{"formula": "Cs3IrO4", "sg": "I4/mmm", "case": "Ru atom occupying an Ir lattice site (RuIr), 1 in 4", "xc": "r2SCAN", "total spin moment ms of the cell [μB]": 7, "largest on-site spin moment [μB]": 0.787}
{"formula": "ScSeS", "sg": "C2/m", "xc": "HSE06", "computed Eg (direct) [eV]": 1.817}
{"formula": "Sc4Ge3", "sg": "I-43d", "xc": "HISS", "Poisson's ratio (Voigt–Reuss–Hill average)": 0.229}
{"formula": "CaAu2GaAl", "sg": "P4/nmm", "case": "neutral Al vacancy defect (VAl), 30-atom cell, from the pure elements", "xc": "r2SCAN", "ΔEf [eV]": 1.8}
{"formula": "Ca2Rh6B", "sg": "Fm-3m", "case": "(111)-oriented surface, 4.7 Å film", "xc": "r2SCAN+rVV10", "work function Φ [eV]": 3.8}
{"formula": "Bi2SSeI2", "sg": "Pm", "case": "2D sheet, 1 layer", "xc": "HSE06+D3", "computed Eg (direct) [eV]": 2.797, "hole effective mass (harmonic mean over directions) [m_0]": 0.856}
{"formula": "Cu2HfSe3", "sg": "C2/m", "xc": "PBEsol", "remark": "without LO-TO splitting", "highest Γ-point phonon frequency [1/cm]": 246}
{"formula": "Sn2HgSeTe2", "sg": "C2", "xc": "HSE03", "density of electronic states g(E) within roughly 0.4 eV on either side of the Fermi level [states/eV per atom]": 0.341}
{"formula": "gallium tantalate", "sg": "C2/m", "case": "(110)-oriented surface, 10.8 Å film", "xc": "PBEsol", "ionization potential [eV]": 7.0}
{"formula": "In3Al5N6P2", "sg": "P3m1", "case": "neutral interstitial In (In_i), 64-atom cell", "xc": "HSE06", "density of electronic states g(E) within roughly 0.4 eV on either side of the Fermi level [states/eV per atom]": 0.036}
{"formula": "Cs2RbScF6", "case": "(110) film, about 13 Å thick (on the ordered crystal's own axes)", "xc": "HISS+SOC", "EA [eV]": 1.2}
{"formula": "BaRhPt2Ga4", "sg": "R-3m", "case": "(10-10)-oriented surface, 3.7 Å film", "xc": "HSE06", "remark": "doubtful: it includes the strain energy of another functional's geometry", "surface formation energy [J m⁻²]": 1.1}
{"formula": "IrNi7GeSi7", "sg": "Pm", "xc": "r2SCAN", "formation energy from the elements [eV per atom]": -0.5}
{"formula": "Zr2SeS", "sg": "Pc", "xc": "r2SCAN", "average nearest-neighbor distance around S (CN = 6) [angstrom]": 2.687, "average nearest-neighbor distance around Se (CN = 6) [angstrom]": 2.703}
{"formula": "PdCu3", "sg": "P63/mmc", "case": "neutral H in an interstitial position (H_i), 24-atom cell, Pd-rich", "xc": "MACE-MPA-0 (machine-learned potential)", "ΔEf [eV]": 0.1}
{"formula": "NbVO5", "sg": "Pnma", "case": "Ru atom occupying a Nb lattice site (Ru_Nb), 1 in 4", "xc": "r2SCAN+D3(BJ)-ATM", "total spin moment ms of the cell [μB]": 3, "largest on-site spin moment [μB]": 1.567}
{"formula": "indium monotelluride", "sg": "I4/mcm", "case": "(101)-oriented surface, 5.4 Å film", "xc": "PBEsol", "surface formation energy [J m⁻²]": 0.2}
{"formula": "TiNb7", "sg": "I4/mmm", "case": "Zr atom occupying a Nb lattice site (ZrNb) (site 1 of 3), 1 in 28", "xc": "r2SCAN+SOC", "energy of substitution [eV]": 0.4}
{"formula": "LaPdNiSb2", "sg": "P4/nmm", "xc": "r2SCAN+rVV10", "average volume per atom [Å³ per atom]": 21}
{"formula": "VPt7", "sg": "I4/mmm", "case": "(100) surface, 5.8 Å film", "xc": "PBEsol", "surface formation energy [J m⁻²]": 2.4}
{"formula": "HfZrTiS6", "sg": "Cm", "case": "sheet, 1 layer", "xc": "HSE06+D3", "computed Eg (direct) [eV]": 1.545}
{"formula": "ordered Hf0.5Ti0.5N", "sg": "R-3m", "case": "(11-20)-oriented surface, 4.6 Å film", "xc": "HSE06", "work function Φ [eV]": 3.2}
{"formula": "K3InBr4", "sg": "I4/mmm", "case": "(100)-oriented surface, 13.1 Å film", "xc": "LDA", "ionization potential [eV]": 5.0}
{"formula": "AgCd2GaSe4", "sg": "I-42m", "case": "(100) surface, 15.0 Å film", "xc": "HSE06", "EA [eV]": 4.9}